Simulation summary

monoclinic Ge$_{4}$Se$_{3}$Sn$_{2}$Te$_{3}$ in Cm, (010) surface plane, 12.5 Å thin film by DFT (PBEsol) -> surface energy σ 0.3 J/m²
quartz-type GeO$_{2}$, (0001) surface plane, 9.4 Å thin film by DFT (LDA) -> surface energy σ 1.2 J/m²
hexagonal intermetallic CoFe in P$\bar{6}$m2, (11$\bar{2}$0) surface plane, 4.9 Å thin film by DFT (r2SCAN) (remark: doubtful) -> surface energy σ 3.7 J/m²
rhombohedral yttrium indium nitride Y$_{3}$In$_{2}$N$_{5}$ in R$\bar{3}$m, (11$\bar{2}$0) surface plane, 5.2 Å thin film by DFT (LDA) (remark: doubtful: it includes the strain energy of another functional's geometry) -> surface energy σ 2.4 J/m²
GaAl3AsSb3 in R3m, (11-20) surface, 6.5 Å film by PET-OMat-S (machine-learned potential) -> surface energy σ 0.5 J/m²
orthorhombic platinum palladium germanide PtPdGe$_{2}$ in Pmn2$_{1}$, (100) surface plane, 5.5 Å thin film by DFT (PBE) -> surface energy σ 1.1 J/m²
monoclinic intermetallic RuIr$_{5}$ in C2/m, (100) surface plane, 8.8 Å thin film by PET-MAD-S 1.6 (machine-learned potential) -> surface energy σ 2.5 J/m²
HfWN2 in P-6m2, (11-20) surface, 8.8 Å film by DFT (PBE) -> surface energy σ 2.3 J/m²